* decomposition of surface-bound CHNH2 to surface-bound CNH2 and hydrogen adatom on W(110): rev-vdW-DF2 (remark: not checked against measurements) reaction energy (each species adsorbed separately) -0.59 eV
* polar o-HfO2 co-doped with cation-site Sc (3.12%) and anion-site H (1.56%), σ = 0, Hf31ScO63H SQS (one configuration), monodomain, direction 1 = longest axis, direction 3 = +P defined from the fluorite structure: PBEsol (remark: not checked against measurements) piezoelectric constant d33 -1.9 pm/V, piezoelectric constant d31 -2.5 pm/V, piezoelectric constant d32 -1.9 pm/V, piezoelectric constant d15 -2.5 pm/V, piezoelectric constant d24 7.2 pm/V, piezoelectric constant d33,f of a clamped film (along c) -3.27 pm/V
* the reaction Ru(PF3)5* → Ru(PF3)4* + PF3* on Ru(0001) precovered with 3.8 N per nm², 1.59 nm² cell: rev-vdW-DF2 (remark: this method missed its lab check on clean surfaces' barriers; the barrier may be too high, as the path starts above the reactants' lowest state; the clean surface's cell may differ in width; the clean surface's value is doubtful; further bonds break past the saddle) energy of the transition state less that on the clean surface, both relative to the gas 0.55 eV
* isolated B⁰–Y⁰ atom pair, different orbitals for different spins, lowest state found: scalar-relativistic r²SCAN net number of unpaired spins (1.5 Å apart) 0.00, net number of unpaired spins (1.6 Å apart) 0.00, net number of unpaired spins (1.8 Å apart) 2, net number of unpaired spins (2 Å apart) 4
* bare Mo(110), reaction MoCl5 → MoCl4* + Cl* at a full inhibitor layer of isopropanol (bound by iPrOH → C3H7O* + ½ H2; 3.9 per nm²), 1.54 nm² cell: r²SCAN+rVV10 (remark: not checked against measurements; other bonds change too; the inhibitors move aside, over an unknown barrier) transition-state energy (relative to the separated reactants) -5.04 eV, reaction energy (from the separated reactants to the adsorbed products) -5.20 eV
* Si, Mn interstitial defect, charge 0, spin 3/2, about C3v symmetry, nucleus: Si with 4 Si at 2.35 to 2.36 Å, 4.5 Å from the atom with the most spin, mean of 6 alike: PBEsol on HSE06 geometries net spin on the atom (in its Voronoi cell) 0.002 electrons
* amorphous In-Ga-O with In:Ga = 1:5, Ga atom (with a share of the trapped electrons; neighbours O at 1.84, 1.90 and 1.94 Å; nearest metal Ga at 2.55 Å; 4.61 Å from the defect) at an O vacancy holding one H (charge -1; as H on metal; the missing O was bonded to 3 Ga; nearest metals Ga at 2.1 Å, Ga at 2.2 Å, Ga at 2.3 Å, Ga at 3.1 Å and Ga at 3.7 Å): HSE06 ΔSCF on r²SCAN geometries (remark: not checked against measurements; a learned potential made the glass; metals trap two of the electrons, and in HSE06 such forms are almost never as stable as charge +1; includes a lasting rearrangement of the glass; without the cell's charged background, about 0.2 eV higher per unit of positive charge) core-level Ga 2p binding-energy shift (relative to its element's mean in the defect-free film) -0.37 eV
* monoclinic ZrO2, C interstitial defect, charge -1, spin 1/2, about C1 symmetry, nucleus: O with 3 Zr at 2.04 to 2.16 Å, 2.67 Å from the atom with the most spin: DD-PBE0 on HSE06 geometries (remark: this charge is never the stable one) isotropic ¹⁷O hyperfine coupling a -12.1 MHz, axial ¹⁷O hyperfine coupling b (A∥ = a + 2b) -5.19 MHz, quadrupole coupling eQVzz/h of ¹⁷O 0.84 MHz, net spin on the atom (in its Voronoi cell) 0.034 electrons
* rearranged form of amorphous SiO2 with F, one impact of a neutral 25 eV H atom, incident along the normal, aimed at a point 0.1 Å from the highest Si atom, on a line that passes 0.89 Å from F 0.8 Å above the top and 0.10 Å from Si 0.4 Å below the top, slab at 0 K, depths below the host's highest atom, negative above it: r²SCAN molecular dynamics (remark: one trajectory, not a mean; a learned potential made the glass) gain in potential energy (at 5.6 fs) 18.68 eV, gain in potential energy (at 6.4 fs) 6.55 eV, gain in potential energy (at 7.4 fs) 1.40 eV, gain in potential energy (at 8.4 fs) 0.65 eV, gain in potential energy (at 9.3 fs) 0.63 eV, gain in potential energy (at 10.3 fs) 0.83 eV
* single Ir adatom on uncoated InP(110), reactive adsorption included: r²SCAN+rVV10 (remark: this method missed its lab check; an atom lies within the surface; it reacts with the surface, and a lower structure may well be missing) binding energy against the free atom (positive if bound) 5.19 eV
* dissociative electron attachment to gas-phase SbClBr yielding SbBr⁻ + Cl: B2GP-PLYP-D3(BJ)//ωB97X-D3(BJ) (remark: not checked against measurements) thermochemical threshold energy at 0 K 1.61 eV
* GaN (wurtzite), Li content 4.17% and Hf content 8.33% of cation sites, 0 GPa, Ga42Hf4Li2N48 quasirandom supercell, single configuration, one polar domain: LDA (remark: not checked against measurements) elastic constant C11 321 GPa, elastic constant C12 132 GPa, elastic constant C13 108 GPa, elastic constant C33 338 GPa, elastic constant C44 84 GPa
* amorphous Ga-Zn-O with Ga:Zn = 2:1, O atom (bonded to 2 Ga and 1 Zn; 3.07 Å from the defect) at interstitial H (charge -1; as H on metal; nearest metals Ga at 1.6 Å, Ga at 1.9 Å, Ga at 2.6 Å, Zn at 2.7 Å and Zn at 3.2 Å): r2SCAN (remark: not checked against measurements; a learned potential made the glass; usually not the lowest form at this charge; without the cell's charged background, about 0.2 eV higher per unit of positive charge; with the core hole its sign may differ) initial-state O 1s binding-energy shift (relative to its element's mean in the defect-free film) 0.08 eV, initial-state O 1s binding-energy shift (relative to the same atom without the defect) 0.11 eV
* non-crystalline InGaZnO4, O atom (of a hydroxyl; neighbours Zn at 2.03 Å (which has 4 O), In at 2.19 Å (5 O), Zn at 2.42 Å (5 O); H at 0.977 Å; 0.98 Å from the defect) at interstitial H (charge +1; as a hydroxyl; nearest metals Ga at 2.3 Å, Zn at 2.5 Å, Zn at 2.5 Å, In at 2.6 Å and Zn at 2.7 Å): r²SCAN with a full core hole (remark: such values missed their lab check; a learned potential made the glass) shift of the onset of the O K-edge absorption (relative to the same atom without the defect) 2.24 eV, shift of the centroid of the O K-edge absorption (relative to the same atom without the defect) 0.76 eV
* gaseous TiF3(NH2), name: amidotrifluorotitanium: ωB97X-D3(BJ) Ti-F distance (center to ligand) 1.756 Å, Ti-N distance 1.854 Å, smallest F-Ti-F angle 108 degrees, largest F-Ti-F angle 115 degrees, smallest F-Ti-N angle 107 degrees, largest F-Ti-N angle 111 degrees
* TiN, Rh atom occupying a Ti lattice site: PBEsol (remark: not checked against measurements) relaxation volume 1.7 Å³, slope of the formation energy with tensile biaxial strain in the (001) plane -51 meV/%, slope of the formation energy with tensile strain under uniaxial stress along [100] -21 meV/%